Within LAK on r2SCAN geometries, the 24 Zn atoms in amorphous InGaZnO4 (defect-free, quenched sample 5) (remark: such values missed their lab check; a learned potential made the glass) is found to have a mean abs(C_Q) of Zn-67 over all sites of 19.8 MHz, a ⁶⁷Zn QCC C_Q (mean magnitude over the 13 atoms with oxygen coordination number 4) of 21.6 MHz and a ⁶⁷Zn QCC C_Q (mean magnitude over the 10 atoms with oxygen coordination number 5) of 18.0 MHz.